First-principles data

formula  space group  theory  remark  ΔE_f [eV per atom]
GaIn2PSb2  No. 44  r2SCAN+rVV10  doubtful: it includes the strain energy of another functional's geometry  -0.19
Hf2NbO8Zr  No. 25  MACE-MPA-0 (machine-learned potential)  -  -3.34
Sr3VRu2O9  P63/mmc  PBE+U  -  -2.45
AlZn  No. 65  DFT-PBEsol  -  0.09